Simulation summary

Cr3GeN in P-421m, tetragonal, (001)-oriented surface by PBEsol -> surface energy σ 1.95 J/m^2
Pd5AgS8 in F-43m, cubic, (311)-oriented surface by r²SCAN -> surface energy σ 0.67 J/m^2
ordered Ag2MgGe0.875Si0.125O4 in I-4, tetragonal, (100)-oriented surface by r²SCAN (remark: perhaps lowered by a distortion) -> surface energy σ 1.09 J/m^2
MnTa8 in I4/mmm, tetragonal, (110)-oriented surface by r²SCAN -> surface energy σ 2.44 J/m^2
Hf8C2O in C2/m, monoclinic, (001)-oriented surface by r²SCAN -> surface energy σ 1.81 J/m^2
ErPO4 in I41/amd, (100) surface by r²SCAN -> surface energy σ 0.81 J/m^2
Ni27YSi26 in Pm-3m, cubic, (111)-oriented surface, without spin polarization by r²SCAN -> surface energy σ 0.39 J/m^2
In2BeSe4 in I-42m, tetragonal, (103)-oriented surface by r²SCAN+rVV10 -> surface energy σ 0.55 J/m^2